HfZrO4 (Pc), Co on Hf's site, polar orthorhombic phase, Hf and Zr in alternate (001) planes, charge -1, spin 2, about C1 symmetry, nucleus: O with 2 Zr at 2.09 to 2.22 Å, 1 Co at 2.22 Å and 1 Hf at 2.23 Å, 2.22 Å from the atom with the most spin
functional: HSE
isotropic part of the ¹⁷O hyperfine tensor: -9.45 MHz
A_dip(¹⁷O) (A∥ = A_iso + 2A_dip): -3.53 MHz
quadrupolar coupling constant χ of oxygen-17: -1.78 MHz
asymmetry parameter of the electric-field-gradient (EFG) tensor: 0.30
Voronoi atomic spin population ρ: 0.076 electrons
Ns↑ − Ns↓ in the atom's PAW sphere: 0.005 electrons

ferroelectric orthorhombic HfO2, Sc replacing Hf neighboring an O-site vacancy, charge +2, spin 1/2, on the O site with 3 Hf at a mean 2.10 Å, about C1 symmetry, nucleus: O with 3 Hf at 2.03 to 2.26 Å, 2.54 Å from the atom with the most spin
functional: r²SCAN on HSE06 geometries
remark: the electron may be partly the host's own; in a test radical the isotropic part was over 25% off the all-electron value
isotropic part of the ¹⁷O hyperfine tensor: -22.9 MHz
A_dip(¹⁷O) (A∥ = A_iso + 2A_dip): -22.8 MHz

monoclinic ZrO2, Ti replacing Zr neighboring Y replacing Zr, charge 0, spin 1/2, about C1 symmetry, nucleus: O with 3 Zr at 2.06 to 2.15 Å, 2.7 Å from the atom with the most spin
functional: DD-PBE0 on HSE06 geometries
remark: a lower, rearranged state exists
isotropic part of the ¹⁷O hyperfine tensor: -4.72 MHz
A_dip(¹⁷O) (A∥ = A_iso + 2A_dip): -5.26 MHz
quadrupolar coupling constant χ of oxygen-17: 0.60 MHz
Voronoi atomic spin population ρ: 0.029 electrons

alpha-Al2O3 (R-3c), Zn replacing Al neighboring a H interstitial, charge -1, spin 1/2, about C3 symmetry, nucleus: O with 4 Al at 1.82 to 2.03 Å, 4.27 Å from the atom with the most spin, mean of 3 alike
functional: r²SCAN on HSE06 geometries
remark: this charge is never the stable one; in a test radical the isotropic part was over 25% off the all-electron value
isotropic part of the ¹⁷O hyperfine tensor: -2.44 MHz
A_dip(¹⁷O) (A∥ = A_iso + 2A_dip): -0.49 MHz